DFT results

Compound, System, Method, Remark, Result
the gas-phase reaction MoO2(NH2)2 → MoO2(NH2) + NH2, -, a collision-limit estimate on r2SCAN-D4//PBE0-D3(BJ), not checked against measurements, log10 of an upper bound on the high-pressure rate constant in s⁻¹ (200 °C) -21.9; log10 of an upper bound on the high-pressure rate constant in s⁻¹ (300 °C) -14.8; log10 of an upper bound on the high-pressure rate constant in s⁻¹ (400 °C) -9.9
"NH2/H-terminated Si(100)-(2×1) (one of each per dimer, all NH2 on the same side of the dimer row)", "Si atom (in C3H9Si; bonded to 3 C, and to N of the surface) of the adsorbed product of the step N-H* + SiMe3(NMe2) → N-SiMe3* + HNMe2, coverage 0.85 per nm²", r2SCAN+rVV10, the product may have lower forms, shortest bond length Si-C 1.87 Å; longest bond length Si-C 1.88 Å; bond length Si-N (to the surface) 1.73 Å; height above the adsorbate-free surface's top heavy atom 1.4 Å
gaseous HfCl2(NMe2)⁺, "singlet, cation of: dichloro(dimethylamido)hafnium", ωB97X-D3(BJ), -, Hirshfeld charge on the Hf atom 1.05 e; Hirshfeld charge on each Cl atom -0.08 e; Hirshfeld charge on the dimethylamido ligand 0.11 e
gas-phase dissociative electron attachment e⁻ + ZnMe(OSiMe3) → ZnMe⁻ + OSiMe3, -, B2GP-PLYP-D3(BJ)//ωB97X-D3(BJ), not checked against measurements, thermochemical threshold energy at 0 K 3.93 eV